crystal  space group  system  functional  remark  γ_surf [J/m^2]
MgYSc  P4/nmm  (100) surface, 8.4 Å film  WC  doubtful: it includes the strain energy of another functional's geometry  1.3
Y6BS5(010) surface  C2/m  11.6 Å thin film  r2SCAN meta-GGA  -  1.1
TaCo8(101) surface  I4/mmm  9.6 Å thin film  HSEsol  doubtful: it includes the strain energy of another functional's geometry  2.4
LaAuZnAs2  P3m1  (11-20) surface, 6.5 Å film  vdW-DF3-opt1  doubtful: it includes the strain energy of another functional's geometry  0.8